hexagonal Ba4Ge3S9Cl2 (#173), after r2SCAN+rVV10 structural relaxation by LC-ωPBE => calculated bandgap energy 8.9 eV; vs measured: band gap 2.91 eV (hexagonal)
hexagonal lanthanum oxysulphide, at the r2SCAN geometry by an optimally tuned hybrid with spin-orbit coupling => calculated bandgap energy 4.8 eV